Calculated properties

Compound	Case	Method	Remark	Minimum Ti-Cu distance from the solute [Å]	Minimum Ti-Al distance from the solute [Å]	Bader charge of the titanium solute [e]	Magnetic moment of the Ti solute (Hirshfeld) [μ_B]	Ti solute Voronoi volume [Å³]
Ti replacing Cu at the Σ5 (310) symmetric tilt boundary about [001] in the θ phase CuAl2	ground-state solute position, one solute per 0.91 nm² of boundary	r2SCAN	a lower, rearranged form isn't counted	2.55	2.66	0.91	0.00	16.1